Calculated properties

According to ωB97M-V/SMD//B3LYP-D4, OH⁻ attack on the Si-B bond of the SiF<sub>3</sub>-BH<sub>3</sub>⁻ cluster, a model of B-doped Si, in water (explicit solvation by 3 further H2O, 1 mol dm⁻³ etchant, by an associative mechanism) (remark: this method missed its lab check; continuum solvation is poor at so high a charge) has an electronic energy of INT3 (adduct) relative to the separated reactants of -62.0 kJ/mol, an E<sub>el</sub>(TS4, Si–B cleavage) − E<sub>el</sub>(separated reactants) of -58.9 kJ/mol and an electronic energy of the product complex relative to the isolated reactants of -179.8 kJ/mol.